{"formula": "hexagonal K3Mn2OsH9", "sg": "No. 194", "xc": "r²SCAN+rVV10", "highest magnetic moment on any atom [Bohr magnetons]": 3.61, "μ_0M_s [T]": 0.00, "energy of the lowest non-ferromagnetic order relative to the ferromagnetic state [meV per magnetic atom]": -63}